Calculated properties

With MACE-MPA-0 (machine-learned potential), we obtain for ordered Al2Si1.5Ge0.5O7 (R-3m) (remark: without LO-TO splitting) a highest-frequency Γ mode without LO–TO splitting of 1210 1/cm.
With MACE-MPA-0 (machine-learned potential), we obtain for PbCd3S3Te (R3m) (remark: without LO-TO splitting) a highest-frequency Γ mode without LO–TO splitting of 247 1/cm.
With PET-MAD-S 1.6+D3(BJ) (machine-learned potential), we obtain for C9H6FeO8 (P-1) (remark: without LO-TO splitting) a highest-frequency Γ mode without LO–TO splitting of 3173 1/cm.
With PBEsol, we obtain for Pt3Ni3Zn2 (Pmmm) (remark: without LO-TO splitting) a highest-frequency Γ mode without LO–TO splitting of 242 1/cm.
Calculations on W2Ru5Co (Amm2) with PBEsol (remark: without LO-TO splitting) yield a highest-frequency Γ mode without LO–TO splitting of 262 1/cm.
Calculations on Ti3Fe (P63/mmc) with PBEsol (remark: without LO-TO splitting) yield a highest-frequency Γ mode without LO–TO splitting of 315 1/cm.
With MACE-MPA-0 (machine-learned potential), we obtain for LiTiIrSi (F-43m) (remark: without LO-TO splitting) a highest-frequency Γ mode without LO–TO splitting of 471 1/cm.
With PET-OMat-S (machine-learned potential), we obtain for FeCoPtMn5 (Pmm2) (remark: without LO-TO splitting) a highest-frequency Γ mode without LO–TO splitting of 253 1/cm.
With MACE-MPA-0 (machine-learned potential), we obtain for ScAl2BP4 (Imm2) (remark: without LO-TO splitting) a highest-frequency Γ mode without LO–TO splitting of 841 1/cm.
Calculations on CsSc5S8 (C2/m) with MACE-MPA-0 (machine-learned potential) (remark: without LO-TO splitting) yield a highest-frequency Γ mode without LO–TO splitting of 378 1/cm.
Calculations on CoAu3 (I4/mmm) with EAM (force field) (remark: not the ground state; without LO-TO splitting) yield a highest-frequency Γ mode without LO–TO splitting of 160 1/cm.
With LDA, we obtain for Fe2NiAlC (P4/mmm) (remark: without LO-TO splitting) a highest-frequency Γ mode without LO–TO splitting of 727 1/cm.